DFT results

[PBE0-D3(BJ)] gaseous [Mg(CF3)2]2 (remark: a species has a lower, rearranged form): shortest Mg-C distance, centre to ligand = 2.133 angstrom, longest Mg-C bond length, centre to ligand = 2.666 angstrom, intrinsic atomic orbital charge on the central Mg = 1.49 e, Q_Bader of the central Mg = 1.69 e, distance between the two central atoms = 3.753 angstrom
[PBE0-D3(BJ)] gaseous MgCp2(NH3): shortest Mg-C distance, centre to ligand = 2.348 angstrom, longest Mg-C bond length, centre to ligand = 2.584 angstrom, coordination bond length Mg-N, central atom to ligand = 2.183 angstrom, intrinsic atomic orbital charge on the central Mg = 1.74 e, Q_Bader of the central Mg = 1.73 e
[PBE0-D3(BJ)] gaseous MgCp(iPr): shortest Mg-C distance, centre to ligand = 2.104 angstrom, longest Mg-C bond length, centre to ligand = 2.326 angstrom, intrinsic atomic orbital charge on the central Mg = 1.53 e, Q_Bader of the central Mg = 1.60 e
[ωB97X-D3(BJ)] gaseous MgCpH⁺, doublet, cation of: (cyclopentadienyl)hydridomagnesium: shortest center-to-ligand Mg-C distance = 2.470 angstrom, longest Mg–C distance from the central atom to a ligand = 2.502 angstrom, distance from central Mg to ligand H = 1.659 angstrom, Cp(centroid)–Mg–H angle = 179 deg
[ωB97X-D3(BJ)] gaseous MgMe2⁺, doublet, cation of: dimethylmagnesium: shortest center-to-ligand Mg-C distance = 2.126 angstrom, longest Mg–C distance from the central atom to a ligand = 2.213 angstrom, angle C-Mg-C = 179 deg
[ωB97X-D3(BJ)] gaseous MgCp(NCO)⁻, doublet, anion of: (cyclopentadienyl)(isocyanato)magnesium: shortest center-to-ligand Mg-C distance = 2.425 angstrom, longest Mg–C distance from the central atom to a ligand = 2.522 angstrom, Mg–N interatomic distance = 2.004 angstrom, Cp(centroid)–Mg–N angle = 122 deg
[PBE0-D3(BJ)] gaseous MgCp2(OH2): shortest Mg-C distance, centre to ligand = 2.356 angstrom, longest Mg-C bond length, centre to ligand = 2.500 angstrom, coordination bond length Mg-O, central atom to ligand = 2.121 angstrom, intrinsic atomic orbital charge on the central Mg = 1.76 e, Q_Bader of the central Mg = 1.74 e
[ωB97X-D3(BJ)] gaseous MgCpH⁻, doublet, anion of: (cyclopentadienyl)hydridomagnesium (remark: more diffuse functions might bind the anion more; the ion is at best metastable): shortest center-to-ligand Mg-C distance = 2.400 angstrom, longest Mg–C distance from the central atom to a ligand = 2.472 angstrom, distance from central Mg to ligand H = 1.757 angstrom, Cp(centroid)–Mg–H angle = 129 deg
[PBE0-D3(BJ)] gaseous MgCp(CF3): shortest Mg-C distance, centre to ligand = 2.139 angstrom, longest Mg-C bond length, centre to ligand = 2.295 angstrom, intrinsic atomic orbital charge on the central Mg = 1.59 e, Q_Bader of the central Mg = 1.65 e